{"formula": "Al₀.₆₈₇₅Ga₀.₃₁₂₅N/Al₀.₉₃₇₅Ga₀.₀₆₂₅N, pseudomorphic on AlN(0001)", "xc": "HSE06+SOC", "remark": "this method failed a lab check: barrier for holes", "VBO (first layer − the second layer) [eV]": 0.252}
{"formula": "Zn₀.₈₁₂₅Cd₀.₁₈₇₅S₀.₂₅Se₀.₇₅/Si₀.₁₂₅Ge₀.₈₇₅, pseudomorphic on GaAs(110)", "xc": "HSE06+SOC", "VBO (first layer − the second layer) [eV]": -1.543, "calculated bandgap of the first layer [eV]": 2.239, "calculated bandgap of the second layer [eV]": 0.764}
{"formula": "LaYO3/PbZrO3 on BaSnO3(001)", "xc": "a dielectric-dependent hybrid+SOC", "VBO (first layer − the second layer) [eV]": -0.787, "calculated bandgap of the first layer [eV]": 6.851, "calculated bandgap of the second layer [eV]": 3.521}
{"formula": "SrGeO₃/BiAlO₃, pseudomorphic on BiAlO₃(001)", "xc": "a dielectric-dependent hybrid+SOC", "VBO (first layer − the second layer) [eV]": -1.011, "calculated bandgap of the first layer [eV]": 2.668, "calculated bandgap of the second layer [eV]": 2.973}
{"formula": "Al₀.₁₂₅Ga₀.₈₇₅N/In₀.₀₆₂₅Al₀.₉₃₇₅N, pseudomorphic on GaN(0001)", "xc": "HSE06+SOC", "remark": "this method failed a lab check: barrier for holes", "VBO (first layer − the second layer) [eV]": 0.426}
{"formula": "Ba0.5Pb0.5Ti0.5Ge0.5O3/SrSn0.5Ti0.5O3 on SrSn0.5Ti0.5O3(001)", "xc": "a dielectric-dependent hybrid+SOC", "VBO (first layer − the second layer) [eV]": 1.065, "calculated bandgap of the first layer [eV]": 3.453, "calculated bandgap of the second layer [eV]": 5.251}
{"formula": "Ge/GaAs₀.₁₂₅P₀.₅₆₂₅Sb₀.₃₁₂₅, pseudomorphic on GaAs(110)", "xc": "HSE06+SOC", "VBO (first layer − the second layer) [eV]": 0.391, "calculated bandgap of the first layer [eV]": 0.711, "calculated bandgap of the second layer [eV]": 1.433}
{"formula": "β-Al1.5In0.5O3/β-Al1.25In0.5Ga0.25O3 on β-Ga2O3(001)", "xc": "a dielectric-dependent hybrid+SOC", "remark": "this method failed a lab check: barrier for holes", "VBO (first layer − the second layer) [eV]": -0.155}